DFT results

Compound, Space group, System, Method, Remark, Result
In2Te (100), Cmcm, 8.7-Å-thick slab, r2SCAN meta-GGA, -, computed bandgap 0.00 eV
In7Ir2Ca (100), I4/mmm, 9.1-Å-thick slab, optB88-vdW, doubtful: it includes the strain energy of another functional's geometry, surface energy 0.86 J/m^2
Hf4C3O, Cmmm, -, v2-sregTM, -, density of states within about 0.4 eV of the Fermi energy 0.225 states/eV per atom
Zn7Pd, Fm-3m, "point defect In_{Zn} (next to 12 Zn), substituted fraction x = 1/28", DFT (PBEsol), -, density of states within about 0.4 eV of the Fermi energy 0.287 states/eV per atom
CuNi2Ti (110), P4/mmm, 4.3-Å-thick slab, HSE06 hybrid DFT, -, computed bandgap 0.00 eV
Al2GaCu8 (100), P-1, 7.1-Å-thick slab, DFT (PBEsol), -, surface energy 1.82 J/m^2
NbHf2Ge, P4/mmm, "neutral point defect Hf_{Ge}, relative to the pure elements, supercell of 32 atoms", optB88-vdW, doubtful: it includes the strain energy of another functional's geometry, formation energy 1.93 eV
Cs2MgFeC6N6, Fm-3m, "Al substituting for C, 1 in 12", r2SCAN meta-GGA, -, M_tot per cell 1 μB; maximum local spin moment 0.597 μB
Ga3In3P2As4, P1, "neutral point defect In_{As} (site 1 of 4), relative to the pure elements, supercell of 24 atoms", r2SCAN+D4+SOC, doubtful: it includes the strain energy of another functional's geometry, formation energy 1.99 eV
SnK2SeTe, P21/m, -, r2SCAN-L, -, computed bandgap 1.05 eV
AlGaNAs, Pmn21, -, PET-MAD-S 1.6 (machine-learned potential), -, formation energy per atom -0.64 eV per atom
NbZr2LaO8, I-4, "neutral point defect La_{i}, 24-site supercell", r2SCAN meta-GGA, -, maximum change in position of a host atom 0.706 Å
Ti3C2N, Immm, -, DFT (PBEsol), -, formation energy per atom -1.30 eV per atom
GaLiAs2O7, C2, "neutral point defect v_{O} (site 1 of 4), 33-site supercell", HSE06 hybrid DFT, -, computed widest gap in the density of states around E_F 3.561 eV; computed ε(lowest unoccupied) − ε(highest occupied) 3.561 eV
Al4GaPt, Fddd, "neutral point defect Pt_{i}, 24-site supercell", TASK, -, density of states within about 0.4 eV of the Fermi energy 0.167 states/eV per atom
ordered Ga0.5Al0.5P0.75As0.25, Pm, "neutral point defect v_{P} (site 3 of 3), relative to the pure elements, supercell of 32 atoms", SevenNet-l3i5+D3(BJ) (machine-learned potential), -, formation energy 3.55 eV
Co6TaZrSc4, I4/mmm, -, r2SCAN+rVV10, -, volume per atom 15.4 Å^3/atom
Ga4Cu2YCa (110), Amm2, 5.3-Å-thick slab, r2SCAN meta-GGA, -, nearest-neighbor distance averaged over all atoms 2.584 Å; geometric slab thickness excluding atomic radii 4.767 Å; shortest interatomic contact 2.446 Å
In5Ag4Au3, Cm, -, r2SCAN meta-GGA, -, lattice parameter a 9.519 Å; unit-cell parameter b 5.688 Å; lattice parameter c 9.557 Å
AcAt3 (0001), P63/m, 9.8-Å-thick slab, HSE06 hybrid DFT, -, CBM depth below vacuum 2.71 eV
TiSrF6 (11-20), R-3m, 3.6-Å-thick slab, HSE06 hybrid DFT, -, CBM depth below vacuum 3.71 eV
ZnCo2Si (110), P4/mmm, 7.6-Å-thick slab, DFT-LDA, -, density of states within about 0.2 eV of the Fermi energy 0.831 states/eV per atom
Sc3Se, P1, "neutral C interstitial, 32-atom cell", DFT (PBEsol), doubtful: it relaxed to a cell whose proportions differ from the given one's by over 8%, density of states within about 0.4 eV of the Fermi energy 1.075 states/eV per atom
Al4NP2As, Pmm2, "neutral P vacancy (site 2 of 2), 32-atom cell", PBEsol+D3, -, M_tot per cell 0.993 μB; maximum local spin moment 0.037 μB